DFT results

| Crystal | Symmetry | Method | ρλ product along the least favorable axis [×10⁻¹⁶ Ω m²] |
|---|---|---|---|
| Y2Hf5Ir3 | Cmc21 | r2SCAN | 54.5 |